Computed values

Crystal, Space group, Method, V/N [Å³ per atom]
TlNi2Se3, R-3m, PBE, 22.6